Computed values

trigonal ZrNb3CN3 (P3m1, #156), neutral C vacancy, calculated in a cell of 32 atoms by DFT (PBEsol) -> density of states within about 0.4 eV of the Fermi energy 0.376 states/eV per atom
cubic Ba2HfFeO6 (Fm-3m, #225) by EV93 -> density of states within about 0.4 eV of the Fermi energy 0.217 states/eV per atom, near-EF spin polarization 51.47 %, maximum local spin moment 3.354 μB
D022 TaAl3, Sn substitutional on Ta, 1 in every 9 substituted by hybrid DFT (HSE06) -> density of states within about 0.4 eV of the Fermi energy 0.219 states/eV per atom
trigonal Zr9Mo3PdRh5 (P312, #149), well-separated dopants by DFT (PBEsol) -> density of states within about 0.4 eV of the Fermi energy 0.621 states/eV per atom, pair binding energy (negative = bound) -0.048 eV